- bare Mo(110) slab, C atom (bonded to H, 2 C and Mg; one of 2 alike) of intact adsorbed MgCp2, surface coverage 0.89 nm⁻²: PBEsol ΔSCF on r2SCAN+rVV10 geometries (remark: its lab check passed, but had no case like this; partly dissociated, with a bond stretched by over 18%) binding energy of the C 1s photoemission line (zero at the Fermi level, calibrated using one measured line) 284.32 eV